{"compound": "dissociation of adsorbed AlF3 into adsorbed AlF2 and F on Mo(111)", "method": "r2SCAN+rVV10//rev-vdW-DF2", "remark": "the same calculation in rev-vdW-DF2 missed its lab check", "transition-state energy relative to the adsorbed reactant [eV]": 1.03, "transition-state energy relative to the gas-phase reactant [eV]": -2.80}
{"compound": "loss of one H atom from adsorbed CHNH to the Al/Sc-terminated Al3Sc(111) surface, leaving HCN* and H*", "method": "rev-vdW-DF2", "remark": "this method missed its lab check", "transition-state energy relative to the adsorbed reactant [eV]": 1.20}